Simulation summary

compound & space group & system & method & remark & surface energy σ [J/m2] \\
\hline
trigonal ReV$_2$ (11$\bar{2}$1) & P$\bar{3}$m1, no. 164 & - & DFT-r2SCAN & - & 3.60 \\
orthorhombic ordered Mg$_{0.75}$Zn$_{1.25}$PtO$_4$ (3 1 0) & Cmm2, no. 35 & - & DFT-r2SCAN & may be polar & 1.69 \\
orthorhombic ordered Hf$_{0.25}$Ti$_{0.75}$O$_2$ (1 0 1) & C222, no. 21 & - & r2SCAN+rVV10 & - & 1.01 \\
orthorhombic NiZrGe (1 0 1) & Pnma, no. 62 & nonmagnetic calculation & DFT-r2SCAN & - & 1.88 \\
rhombohedral MnCoPbF$_6$ (01$\bar{1}$2) & R3, no. 146 & - & DFT-r2SCAN & - & 0.47 \\
Fe2VAl & Fm-3m & (331) surface, no spin & DFT-r2SCAN & - & 3.65 \\
orthorhombic ordered Ba$_{0.5}$Sr$_{0.5}$Si$_2$ (1 1 1) & Pnma, no. 62 & - & r2SCAN+rVV10 & - & 0.71 \\
cubic In$_5$CuS$_8$ (2 1 0) & F$\bar{4}$3m, no. 216 & - & DFT-r2SCAN & - & 0.46 \\
Hf2RhPdSnAs & R3m & (01-12) surface & DFT-r2SCAN & may be polar & 1.82 \\
tetragonal LaMgO6TaZn(111) & P42/n & - & DFT-r2SCAN & - & 1.35 \\
CaAl3C2N & P63/mmc & (10-10) surface & DFT-r2SCAN & - & 1.42 \\
triclinic Hf$_{12}$O$_{23}$ (0 2 1) & P1, no. 1 & - & DFT-r2SCAN & may be polar & 1.49 \\